DFT-HSE06 run on Cs-Au-Bi compound Cs4AuBi3 (P2_1) finished: theoretical band gap = 0.87 eV